Computed values

PBE0@PBE predicts that cubic HgF2 (under 6 GPa pressure) has a calculated min. direct gap of 3.732 eV. LDA predicts that rutile-type ZnF2 (under 12 GPa pressure) has a calculated min. direct gap of 3.481 eV. Measurements on ZnF2 (P42/mnm) at ambient pressure find a band gap of 7.0 eV. HSE03 predicts that TiPdSi in F-43m (constrained to the HfPdSi lattice) has a calculated min. direct gap of 1.743 eV. PBE gives BAlP2 in R3m a calculated min. direct gap of 1.507 eV. HSE06@PBE gives cubic GaAs a calculated min. direct gap of 1.129 eV. As measured, it has a band gap of 1.43 eV (bulk). GW (G0W0 from PBE) gives Sc2GaN3 in P-3m1 a calculated min. direct gap of 3.024 eV. mBJ gives Rb2PtC2 in P-3m1 (constrained to the Cs2PtC2 lattice) a calculated min. direct gap of 1.465 eV. mBJ gives T2-MgAl2C2 (+1% [11-20] uniaxial strain) a calculated min. direct gap of 3.585 eV.